compound & system & theory & remark & deuterium kinetic isotope effect (k$_{H}$/k$_{D}$) on the forward rate constant at 125 °C & deuterium kinetic isotope effect (k$_{H}$/k$_{D}$) on the forward rate constant at 400 °C & reverse-rate isotope ratio, H over D, at T = 125 °C & reverse-rate isotope ratio, H over D, at T = 400 °C \\
\hline
SiO$_{2}$ on (001) silicon (model 3) & Si dangling bond (backed by three Si, a centre of the Pb family) near the interface, 0.9 Å into the Si from interface 1, total charge 0, reaction: Si-H + NH3 → Si-NH2 + H2 & r2SCAN + harmonic transition-state theory & one path at one site in one model; only H's modes are counted, with one too many at the saddle; no tunnelling; not checked against measurements & 1.9 & 1.4 & 0.8 & 1.0 \\
undercoordinated As with two Ga neighbours and one As neighbour near the Al$_{2}$O$_{3}$/GaAs(001) interface with an As-terminated GaAs & 1.2 Å into the GaAs from interface 1, the upper As-terminated (001) face of GaAs against Al2O3, total charge -1, reaction: As-H + H in a bond of the channel → bare As + H2 & r2SCAN + harmonic transition-state theory & one path at one site in one model; the bonds that change differ from those named; only H's modes are counted, with one too many at the saddle; no tunnelling; not checked against measurements & 1.2 & 1.1 & 1.8 & 1.5 \\
nitrogen vacancy near the interface of (0001)-oriented GaN with HfO$_{2}$ & 4.1 Å into the GaN from interface 1, the Ga face, (0001), of GaN against HfO2, total charge +2, reaction: H in the N vacancy → the vacancy + H on a nearby anion & r2SCAN + harmonic transition-state theory & one path at one site in one model; only H's modes are counted; no tunnelling; not checked against measurements & 1.2 & 1.3 & 4.3 & 2.5 \\
oxygen vacancy (V_O) in the vicinity of the β-Ga$_{2}$O$_{3}$(-201)/amorphous SiO$_{2}$ interface & 2.9 Å into the β-Ga2O3 from interface 1, total charge +1, reaction: H in the O vacancy → the vacancy + H on a nearby anion & r2SCAN + harmonic transition-state theory & one path at one site in one model; only H's modes are counted; no tunnelling; not checked against measurements & 1.6 & 1.5 & 4.6 & 2.6 \\
•Si≡Si3 defect near the HfO$_{2}$/Si(001) interface & 0.7 Å into the Si from interface 2, the lower (001) face of Si against HfO2, total charge 0, reaction: Si-H + HF → Si-F + H2 & r2SCAN + harmonic transition-state theory & one path at one site in one model; only H's modes are counted, with one too many at the saddle; no tunnelling; not checked against measurements & 2.1 & 1.5 & 1.4 & 1.4 \\
•Si≡Si3 defect near the HfSiO$_{4}$/Si(001) interface & 0.6 Å into the Si from interface 1, the upper (001) face of Si against HfSiO4, total charge 0, reaction: Si-H + HF → Si-F + H2 & r2SCAN + harmonic transition-state theory & one path at one site in one model; only H's modes are counted, with one too many at the saddle; no tunnelling; not checked against measurements & 1.7 & 1.2 & 1.1 & 1.1 \\